Computed values

Formula; Space group; Method; Net magnetic moment [μB/atom]
Na2NpPuCl8; P2/m; r²SCAN+U; 0.08
Co4SnSe8; F-43m; DFT (r2SCAN); 0.00
Rb2NpO2F4; C2/m; r²SCAN+U; 0.11
Ni2Pt3Ge; Cmmm; DFT (r2SCAN); 0.00
Cs2RbAgF6; Fm-3m; DFT (r2SCAN); 0.00
Ta3WMn8; P1; DFT (r2SCAN); 0.13
Li2FeCl4; Cmmm; r²SCAN+U; 0.00
TlCuPu2S4; Cmcm; DFT (r2SCAN); 0.00
La4ZrSn3; I4/mcm; DFT (r2SCAN); 0.29
YTi3; P63/mmc; DFT (r2SCAN); 0.00
K5AmO6; C2/m; DFT (r2SCAN); 0.17
CsSrNpCl6; P-31c; r²SCAN+rVV10; 0.44
Ca5In; C2/m; DFT (r2SCAN); 0.00
Ag3ZrCl2F6; C2/m; DFT (r2SCAN); 0.08
Gd4Po3S4; C2/m; r²SCAN+rVV10; 0.00
NaPu2Br6; R3; r²SCAN+U; 1.22